Calculated properties

Sc4Se3STe2 (space group C2), +1% biaxial strain in the (010) plane / HSE03+SOC / theoretical Eg^dir 1.593 eV / strain energy 2.011 meV/atom / mean in-plane stress σ∥ (positive = tensile) 1.197 GPa
tetragonal In2AlGaS4 (indium aluminum gallium sulfide) (space group I-42m, #121), constrained to the In2AlGaSe4 lattice / r2SCAN / lowest zone-center optical phonon frequency (negative if imaginary) -33.73 cm^-1
Al2PAsO8 (space group Cmmm) / LDA (remark: doubtful: it includes the strain energy of another functional's geometry) / enthalpy of formation -2.53 eV/atom
cubic H1 Hf1 N1 (space group F-43m, #216) / HSE06 (remark: doubtful; without LO-TO splitting) / highest optical phonon frequency at Γ 1201 cm^-1